Compound, System, Method, Remark, Result
Si28B24N54C8H10 model of amorphous SiBCN with 8 at.% hydrogen, "reaction B-C + HBr → B-Br + H-C of one molecule with one B-C bond, attack at B bearing 1 N and 2 C, at one 1.72 Å bond selected for a low-energy TS, leaving C attached to 4 B with its other bonds at 87°, 109° and 119° to this one", PBE0-D3(BJ) on r2SCAN+rVV10 geometries, the glass is a bond-switching model; this glass's gap and easiest reactions may be those of defects, calculated gamma-point energy gap of the simulation cell before exposure to the molecule 3.82 eV
ZrO2 (amorphous), "reaction Zr-O + HBr → Zr-Br + H-O of one molecule with one Zr-O bond, scission of one 2.01 Å bond chosen for its low-energy product, with 7 O around the attacked zirconium and 2 Zr subtending 146° at the leaving oxygen", PBE0-D3(BJ) on r2SCAN+rVV10 geometries, a learned potential made the glass, calculated gamma-point energy gap of the simulation cell before exposure to the molecule 5.81 eV
InGaZnO4 (amorphous), "reaction Zn-O + HCl → Zn-Cl + H-O of one molecule with one Zn-O bond, one Zn–O bond (2.05 Å, chosen for a low saddle-point energy), Zn under attack 4-fold coordinated by O, leaving O shared by 2 Ga and 2 Zn at 99°, 113° and 126° to the bond", PBE0-D3(BJ) on r2SCAN+rVV10 geometries, a learned potential made the glass, calculated gamma-point energy gap of the simulation cell before exposure to the molecule 3.34 eV
Al2SiO5 (amorphous), "reaction Al-O + HCl → Al-Cl + H-O of one molecule with one Al-O bond, at one Al–O–Al bridge of 126° chosen for a low-energy transition state and product, scissile bond 1.7 Å, 4 O around the attacked Al, 2 Al around the leaving O", PBE0-D3(BJ) on r2SCAN+rVV10 geometries, a learned potential made the glass; the molecule falls apart with no barrier; the attacked bond doesn't fully break, "calculated band gap Eg of the simulation cell (Γ point, product) 6.74 eV"
organosilicate glass (SiCOH) with 25% of its bridges as Si-CH2-Si (Si32C16O48H32 model), "reaction Si-O + H2S → Si-SH + H-O of one molecule with one Si-O bond, attack on Si bonded to 4 O, cleaving one typical 1.63 Å bond to O that bridges 2 Si at 144°", r2SCAN+rVV10, the glass is a bond-switching model, "calculated gamma-point energy gap of the simulation cell before exposure to the molecule 5.35 eV; calculated supercell band gap at Γ with the unreacted molecule nearby 5.30 eV; calculated band gap Eg at Γ for the transition structure 4.46 eV; calculated band gap Eg of the simulation cell (Γ point, product) 4.98 eV"
Ta3N5 (amorphous), "reaction Ta-N + CH3OH → Ta-OCH3 + H-N of one molecule with one Ta-N bond, one representative scissile bond (2.09 Å), attacked Ta centre bound to 5 N, leaving-group N bound to 4 Ta at 97°, 99° and 148° to the scissile bond", r2SCAN+rVV10, a learned potential made the glass, calculated gamma-point energy gap of the simulation cell before exposure to the molecule 1.68 eV
Zr2Al2O7 (amorphous), "reaction Zr-O + HCl → Zr-Cl + H-O of one molecule with one Zr-O bond, at a representative 2.32 Å Zr–O bond, with the attacked Zr coordinated by 8 O, and the leaving O by 2 Al and 2 Zr at 95°, 97° and 107° to that bond", r2SCAN+rVV10, a learned potential made the glass; the molecule falls apart with no barrier; the attacked bond doesn't fully break, "calculated band gap Eg of the simulation cell (Γ point, product) 4.03 eV"
Nb2O5 (amorphous), "reaction Nb-O + H2 → Nb-H + H-O of one molecule with one Nb-O bond, attack on Nb bonded to 6 O, cleaving one typical 2 Å bond to O that bridges 2 Nb at 163°", PBE0-D3(BJ) on r2SCAN+rVV10 geometries, a learned potential made the glass; reducing the cations instead may be far more favourable; the attacked bond doesn't fully break; a higher saddle may lie on the way, calculated band gap Eg at Γ for the transition structure 4.35 eV